First-principles data

Task: estimate the PBEsol ΔSCF on r²SCAN+rVV10 geometries result for a surface Mo atom (bonded to H, O and 10 Mo; 1.2 Å below the adsorbate-free surface's top heavy atom; one of 2 alike) beside reacted AsH3 (split into AsH (on Mo) and 2 × H (on Mo)) on Mo(110), with half a layer of O in threefold hollows (2×1) (coverage 0.89 per nm²) (remark: its lab check passed, but had no case like this; other products may be lower).
Answer: Mo 3d5/2 binding energy (referenced to the Fermi level, calibrated to one measured line) 228.00 eV and ΔE_B(Mo 3d5/2) relative to the substrate line 0.10 eV